Computed values

HSE06 (relaxed in HSE06) predicts that O-site F in amorphous In-Zn mixed oxide ([In]:[Zn] = 2:1) (at an O site originally bonded to In at 2.04 Å, In at 2.05 Å, In at 2.11 Å, Fermi level at the conduction band minimum, against ½F2 and ½O2) (remark: a learned potential made the glass; not checked against measurements; one site in one model) has an E^f (q = +1) of -1.47 eV.
DD-PBE0 predicts that O_i defect in amorphous In-Ga oxide, cation ratio In:Ga = 1:1 (at a site where it rests at charge 0 as a peroxide ion, with O bonded to Ga at 1.90 Å, In at 2.18 Å, In at 2.53 Å, and O bonded to In at 2.13 Å, In at 2.43 Å, Fermi level at the conduction band minimum, against ½O2) (remark: a learned potential made the glass; not checked against measurements, and a related check on crystals missed; a single hole may be bound too weakly; one site in one model) has an E^f (q = -1) of -0.01 eV.